At the r2SCAN, from the optical spectrum level, PdCu$_{3}$Zn$_{4}$ (space group Im$\bar{3}$m, No. 229) shows a plasma frequency of the Drude term of 8.58 eV.